Q: What does RPBE//rev-vdW-DF2 give for CHCOH adsorbed on Al/Ru-terminated RuAl(110) (remark: the same calculation in rev-vdW-DF2 missed its lab check)?
A: The adsorption energy (negative values indicate binding) is -2.57 eV and the energy of formation from CH4(g), H2O(g) and H2(g) is 3.07 eV.

Task: estimate the rev-vdW-DF2 result for HCN adsorbed on Ir(111) already carrying 3.9 N adatoms per square nanometre (1.03 nm² cell) (remark: this method missed its lab check on clean surfaces).
Answer: adsorption energy (negative values indicate binding) -1.06 eV and weakening of adsorption relative to the clean surface (positive if weaker) 0.36 eV

Q: What does RPBE-D3//r2SCAN+rVV10 give for W(NtBu)2(NMe2)2 adsorbed on bare rutile SnO2(110) (coverage 0.58 per nm², intact) (remark: not checked against measurements; partly dissociated, with a bond stretched by over 18%; the gap nearly closes, so it's sensitive to the cell and method; depends on the slab's thickness)?
A: The E_ads (negative for stable adsorption) is -2.33 eV.

Task: estimate the RPBE-D3//r2SCAN+rVV10 result for aniline adsorbed on α-cristobalite SiO2(101) with 4.9 NH2 per nm² (coverage 0.61 per nm², intact) (remark: not checked against measurements; the surface is metastable, as it has a lower form).
Answer: E_ads (negative for stable adsorption) -0.74 eV

Task: estimate the optB88-vdW//rev-vdW-DF2 result for C2H4 on Al/Cu-terminated θ-CuAl2(101) (remark: the same calculation in rev-vdW-DF2 missed its lab check).
Answer: adsorption energy (negative values indicate binding) -0.55 eV and formation energy referenced to gas-phase CH4 and H2 1.76 eV

Task: estimate the ωB97M-V//r2SCAN+rVV10 result for ZrCp(NMe2)3 adsorbed on bare GaAs(110) (coverage 0.74 per nm², intact) (remark: the same calculation in r2SCAN+rVV10 missed its lab check).
Answer: E_ads (negative for stable adsorption) -1.75 eV

Q: What does optB88-vdW//rev-vdW-DF2 give for Al(CH3CH(CH2)CH3)3 adsorbed on Al/Ni-terminated NiAl(110) precovered with 3.0 (EtCp) per nm² (1.64 nm² cell) (remark: the same calculation in rev-vdW-DF2 missed its lab check on clean surfaces)?
A: The adsorption energy (negative values indicate binding) is -1.18 eV.

Task: estimate the r2SCAN+rVV10//rev-vdW-DF2 result for HI* on Rh(111) at an EtCp precoverage of 1.9 nm⁻² (1.57 nm² cell) (remark: the same calculation in rev-vdW-DF2 missed its lab check on clean surfaces; the slab's lower magnetic state isn't used).
Answer: adsorption energy (negative values indicate binding) -0.65 eV